Crystal & Symmetry & Case & Method & Remark & Result \\
\hline
Nb & Im-3m & interstitial O, under 1 bar of O2, if no compound forms & r²SCAN+rVV10 on rescaled r²SCAN geometries & the same calculation in r2SCAN missed its lab check on heats of solution; beyond the dilute limit, so only a formal value & log₁₀ c$_{eq}$ (dissolved O atoms per host atom, T = 100 °C) 55.7; log₁₀ c$_{eq}$ (dissolved O atoms per host atom, T = 400 °C) 29.0; log₁₀ c$_{eq}$ (dissolved O atoms per host atom, T = 800 °C) 16.7 \\
N on O's site in amorphous In-Ga-Zn oxide (In:Ga:Zn = 1:3:2) & - & at an O site originally bonded to Ga at 1.86 Å, Ga at 1.89 Å, In at 2.19 Å & DFT-HSE06 & a learned potential made the glass; not checked against measurements, and a related check on crystals missed; a single hole may be bound too weakly; one site in one model; includes a lasting rearrangement of the glass & (0/+) level's depth below the conduction band minimum 0.80 eV; (0/+) level relative to the valence band maximum 2.02 eV \\
As$_{2}$Se$_{3}$ & No. 12 & interstitial B, atoms exchanged with reservoirs of the pure elements & DFT-HSE06 & a lower state may be missing; not checked against measurements & formation energy ΔE$_{f}$ with the Fermi level at the center of the bandgap 0.42 eV; most stable charge state with the Fermi level at midgap 1 e; charge-state +3 formation energy (E$_{F}$ at the VB maximum) -0.62 eV; charge-state +1 formation energy (E$_{F}$ at the VB maximum) -0.09 eV; charge-state -3 formation energy (E$_{F}$ at the VB maximum) 2.97 eV \\
amorphous InGaZnO_x (In/Ga/Zn molar ratio 2/1/1) & - & H atom (neighbours Zn at 1.85 Å (which has 4 O), In at 2.07 Å (5 O), In at 2.24 Å (5 O); nearest O at 2.85 and 2.85 Å) at an O vacancy holding two H (charge +2; as one H on metal and a hydroxyl; the missing O was bonded to 2 In and 2 Zn; nearest metals Zn at 1.9 Å, In at 2.2 Å, In at 2.2 Å, Zn at 2.6 Å and Zn at 3.5 Å) & DFT-r2SCAN & such values missed their lab check, which had only other elements; a learned potential made the glass & nuclear quadrupole coupling constant C_Q of ²H 0.028 MHz; electric-field-gradient (EFG) asymmetry η 0.80 \\